Crystal, Case, Theory, Remark, "Base-10 logarithm of the equilibrium fractional coverage of the intact adsorbate at 250 °C, without reactions"
amorphous Si3N4 with 4.3 NH2 and 4.3 NH per nm², "HfCl4 adsorbed on a full inhibitor layer of pinacolborane (bound by HBpin + H* → BC6H12O2* + H2; 1.7 per nm²), less one molecule per cell,, 1.16 nm² cell, gas at 10 Pa", transition-state theory on HSE06-D3(BJ)//r2SCAN+rVV10, not checked against measurements; one patch of a glass that a learned potential made; the slab has a lower form; with estimated vibrations, 0.0